DFT results

When gaseous SnF2I (name: difluoroiodotin) is calculated with ωB97X-D3(BJ), the zero-point vibrational energy (ZPVE) is 0.114 eV.